DFT results

Task: estimate the MACE-MPA-0 (machine-learned potential) result for Mn<sub>2</sub>PdPtFe<sub>6</sub> (P4mm).
Answer: arithmetic mean of the Voigt and Reuss shear moduli 64.93 GPa, isotropic Young's modulus in the Voigt–Reuss–Hill (VRH) scheme 168.5 GPa, single-crystal elastic constant C11 250.4 GPa, single-crystal elastic constant C12 24.06 GPa, single-crystal elastic constant C13 132.8 GPa and single-crystal elastic constant C33 185.0 GPa